Computed values

With TASK, we obtain for an O vacancy decorated with 2 H atoms in the interfacial region of orthorhombic HfO2(100) on amorphous SiO2 (in o-HfO2, 0.7 Å away from interface 1) (remark: one site in one model; a metastable level in HSE06; the passivant doesn't stay bonded at the defect; its depth differs with its charge; the same calculation in HSE06 missed its lab check) a transition level above valence band of orthorhombic HfO2 (+4/+3) of 3.14 eV and a transition level above valence band of orthorhombic HfO2 (+3/+2) of 0.52 eV.
Calculations on interstitial hydrogen close to the interface of o-HfO2(100) with amorphous Al2O3 (6.3 Å inside o-HfO2 from interface #2, 1 O neighbours at charge +1, 2 Hf neighbours at charge -1) with r2SCAN (remark: one site in one model; its depth differs with its charge; the same calculation in HSE06 missed its lab check) yield a transition level above valence band of orthorhombic HfO2 (+1/-1) of 3.20 eV.